DFT results

Gd-substituted polar orthorhombic ZrO₂ with Gd on 6.25% of cation sites and 1.56% of the O sites vacant to compensate it, (111) thin film under -2% epitaxial strain, equal biaxial, one Zr₃₀Gd₂O₆₃ SQS supercell, single-domain, Cartesian 1 along the longest lattice vector of the polar cell, 3 along +P with fluorite as the zero of polarization
functional: r²SCAN
remark: not checked against measurements; the polar phase is strongly distorted
piezoelectric strain coefficient d33,f of a clamped thin film, normal to the film plane: -0.12 pm/V

Ti-doped polar orthorhombic Hf₀.₅Zr₀.₅O₂ (Pca2₁) with Ti on 12.5% of cation sites, (111) thin film under 0% epitaxial strain, equal biaxial, one Hf₁₄Zr₁₄Ti₄O₆₄ SQS supercell, single-domain, Cartesian 1 along the longest lattice vector of the polar cell, 3 along +P with fluorite as the zero of polarization
functional: PBEsol
remark: not checked against measurements
piezoelectric strain coefficient d33,f of a clamped thin film, normal to the film plane: -3.52 pm/V

Ca-substituted polar orthorhombic HfO₂ with Ca on 6.25% of cation sites and 3.12% of the O sites vacant to compensate it, (001) thin film under 0% epitaxial strain, equal biaxial, one Hf₃₀Ca₂O₆₂ SQS supercell, single-domain, Cartesian 1 along the longest lattice vector of the polar cell, 3 along +P with fluorite as the zero of polarization
functional: PBEsol
remark: not checked against measurements
piezoelectric strain coefficient d33,f of a clamped thin film, normal to the film plane: -3.00 pm/V

In-substituted polar orthorhombic HfO₂ with In on 6.25% of cation sites and 1.56% of the O sites vacant to compensate it, (111) thin film under 0% epitaxial strain, equal biaxial, one Hf₃₀In₂O₆₃ SQS supercell, single-domain, Cartesian 1 along the longest lattice vector of the polar cell, 3 along +P with fluorite as the zero of polarization
functional: r²SCAN
remark: not checked against measurements
piezoelectric strain coefficient d33,f of a clamped thin film, normal to the film plane: -1.90 pm/V

wurtzite AlN with Gd on 8.33% of the cation sites, (0001) film at +3% biaxial strain, one quasi-random Al44Gd4N48 cell, single domain
functional: r2SCAN+rVV10
remark: this method missed its lab check
piezoelectric strain coefficient d33,f of a clamped thin film, normal to the film plane: 8.52 pm/V